BaLi$_2$Te$_2$ in Pnma, No. 62 by r2SCAN => calculated density 4.58 g/cm3, energy relative to competing phases 25 meV/atom, cohesive energy per atom 3.49 eV atom⁻¹